Calculated properties

## Cd6Ti6TeO20 in P1
r2SCAN meta-GGA results
net magnetic moment μ: 0.0 μ_B/atom

## SeCl2 in C2
r2SCAN+rVV10 results
net magnetic moment μ: 0.0 μ_B/atom

## BaPdBr6 in R-3
r2SCAN meta-GGA results
net magnetic moment μ: 0.0 μ_B/atom

## Al15AsO24 in R3
r2SCAN meta-GGA results
net magnetic moment μ: 0.0 μ_B/atom

## Ba2HgBi2 in Immm
r2SCAN+rVV10 results
net magnetic moment μ: 0.0 μ_B/atom

## Li4Ag2Te3 in P-3m1
DFT (PBEsol) results
net magnetic moment μ: 0.0 μ_B/atom

## TlCa2SbTe4 in Cmmm
DFT-LDA results
net magnetic moment μ: 0.0 μ_B/atom

## U2Os3Ga in P63/mmc
r2SCAN meta-GGA results
net magnetic moment μ: 0.4 μ_B/atom